First-principles data

crystal	theory	remark	H_i migration barrier, [001] direction [eV]	H_i migration barrier, [12̄0] direction [eV]
hydrogen diffusion along the Σ5 (210)[001] symmetric tilt grain boundary in fcc aluminum	r2SCAN	this method missed its lab check	0.26	0.26
H diffusion along the Σ5(210)[001] symmetric tilt GB in bcc W	PBEsol	the same calculation in r2SCAN missed its lab check	0.21	0.80